{"compound": "UNi4Al", "space_group": "F-43m", "method": "r2SCAN", "intensity reflection coefficient at 450 nm [%]": 59, "intensity reflection coefficient at 550 nm [%]": 52, "intensity reflection coefficient at 633 nm [%]": 54, "intensity reflection coefficient at 650 nm [%]": 55}
{"compound": "Ba₄AlP₄", "space_group": "No. 137", "method": "r2SCAN+rVV10", "absolute value of eQV_zz/h at the aluminum nucleus [MHz]": 1.32, "max. NQR freq. (Al) [MHz]": 0.397, "P-site V_zz [×10²¹ V/m²]": -1.82, "EFG asymmetry (P)": 0.97}
{"compound": "Ti5Co6In", "space_group": "Cmmm", "method": "r2SCAN", "bulk elastic modulus [GPa]": 161}
{"compound": "Ta₁₀W", "space_group": "No. 12", "method": "r2SCAN", "λ at the reflectance dip [nm]": 560, "reflectance at the dip [%]": 39}
{"compound": "Hf₂Ni₂Cu₃", "space_group": "No. 12", "method": "r2SCAN", "Hf-site V_zz [×10²¹ V/m²]": -7.30, "EFG asymmetry (Hf)": 0.37, "absolute value of eQV_zz/h at the hafnium nucleus [MHz]": 595, "max. NQR freq. (Hf) [MHz]": 126, "Ni-site V_zz [×10²¹ V/m²]": 4.13, "EFG asymmetry (Ni)": 0.23}
{"compound": "Cu₄Ag", "space_group": "No. 129", "method": "r2SCAN", "intensity reflection coefficient at 450 nm [%]": 63, "intensity reflection coefficient at 550 nm [%]": 68, "intensity reflection coefficient at 633 nm [%]": 76, "intensity reflection coefficient at 650 nm [%]": 79}
{"compound": "Li2P3", "space_group": "C2/m", "method": "r2SCAN shifted to the HSE06 gap", "long-wavelength refractive index": 2.86, "high-frequency dielectric constant": 8.17, "refractive index at 589 nm": 3.24, "long-wavelength birefringence": 0.333, "birefringence Δn at 589 nm": 0.516, "threshold energy for direct absorption of 1 per micrometer [eV]": 1.60}
{"compound": "BaErMn₂O₅", "space_group": "No. 129", "method": "r2SCAN+U", "electron occupation of the 5p subshell per barium atom": 5.9, "occupied Ba 5p band center relative to the Fermi level [eV]": -12.88, "electron occupation of the 5d subshell per erbium atom": 1.2, "occupied Er 5d band center relative to the Fermi level [eV]": -4.93, "electron occupation of the 3d subshell per manganese atom": 5.1, "occupied Mn 3d band center relative to the Fermi level [eV]": -4.03}
{"compound": "C₆H₆Br₂O₃", "space_group": "No. 15", "method": "r2SCAN+rVV10", "average C Bader charge [e]": 0.19, "average H Bader charge [e]": 0.46, "average O Bader charge [e]": -1.24, "average Br Bader charge [e]": -0.06}
{"compound": "Sc₂ZrFeCu₂Al₃", "space_group": "No. 38", "method": "r2SCAN", "net magnetization [Bohr magnetons per atom]": 0.00}
{"compound": "RbNa₃Tl₂I₆", "space_group": "No. 12", "method": "r2SCAN+rVV10", "average atomic basin volume of rubidium from Bader analysis [Å³]": 29.0, "average atomic basin volume of sodium from Bader analysis [Å³]": 10.5, "average atomic basin volume of thallium from Bader analysis [Å³]": 34.1, "average atomic basin volume of iodine from Bader analysis [Å³]": 54.9}
{"compound": "KLiPaCl6", "space_group": "P-31c", "method": "r2SCAN+rVV10 shifted to the HSE06 gap", "long-wavelength refractive index": 1.64, "high-frequency dielectric constant": 2.69, "refractive index at 589 nm": 1.66, "long-wavelength birefringence": 0.016, "birefringence Δn at 589 nm": 0.018, "reciprocal dispersive power": 47}